Computed values

Q: What does PET-OMat-S (machine-learned potential) give for the ScAlN2 (11-20) surface in R-3m, rhombohedral (thickness t = 6.1 Å)?
A: The surface energy σ is 2.29 J/m2.

Task: estimate the PBE+D3(BJ) result for TiSn2S6 in C2/m, monoclinic.
Answer: formation enthalpy -0.79 eV/atom

Q: What does PBEsol give for ZrGeSi in C2/c, monoclinic?
A: The cell volume per atom is 16.9 A^3/atom.

Q: What does AM05 give for the (111) surface of HfRh3 in Pm-3m (9.1 Å film) (remark: doubtful: it includes the strain energy of another functional's geometry)?
A: The surface energy σ is 2.47 J/m2.

Task: estimate the PBEsol result for a 2D slab of scacchite (MnCl2) (layer count 2) (remark: not the ground state).
Answer: EA 4.38 eV

Task: estimate the MACE-MPA-0 (machine-learned potential) result for the KScBr4 (010) surface in Cmmm, orthorhombic (thickness t = 15.9 Å).
Answer: surface energy σ 0.02 J/m2

Q: What does HSE06@PBE give for a (110)-oriented film of GaAs (approximately 10 Å thick, with Sb on the outermost As sites)?
A: The theoretical smallest valence-to-conduction band gap at the same k-point is 1.183 eV.

Task: estimate the PBE result for the (0001) surface of rhombohedral Sb in R-3m (11.0 Å film) (remark: doubtful).
Answer: work function φ 4.40 eV
In experiments on Sb (R-3m), the work function is 4.63 eV.